{"compound": "SSeW", "space_group": "#156", "system": "under uniaxial strain of -0.75% in the [112̄0] direction", "method": "GFN1-xTB (tight binding)", "volume [Å³ per atom]": 17.8}
{"compound": "InN₇Sc₄Y₂", "space_group": "#107", "method": "MACE-MPA-0+D3(BJ) (machine-learned potential)", "shear modulus (Hill average) [GPa]": 137.6, "Young's modulus (Hill average) [GPa]": 330.6, "elastic constant C11 [GPa]": 380.2, "elastic constant C12 [GPa]": 79.51, "elastic constant C13 [GPa]": 99.09, "elastic constant C33 [GPa]": 344.1}